DFT results

Calculations on the complex formed by a B atom occupying a Ga lattice site and a Cd atom occupying a Ga lattice site in hexagonal gallium(III) nitride (charge -1, C1 symmetry) with PBEsol at r2SCAN's lattice yield a d_min(B–N) at the defect of 1.580 Å.